PBEsol gives a neutral missing Co atom in CoAl3 (P42/mnm) (calculated in a cell of 32 atoms) an electronic density of states near the Fermi level (within about 0.4 eV) of 0.299 states/eV per atom.
r2SCAN gives Hg on the Au site (site 2 of 2) in Au3Cu (Pmmn) (1 out of 24) a unit-cell edge length a of 4.688 Å, a unit-cell parameter b of 5.652 Å, a lattice parameter c of 4.913 Å, an average distance from the dopant site to its 12 nearest neighbors of 2.877 Å and an atomic volume change ΔΩ/Ω0 of 0.644 %.